RbLa2TlSe4 (P-6m2) by HSE06 => computed minimum direct band gap 3.259 eV, m_h* (harmonic average over directions) 0.973 m₀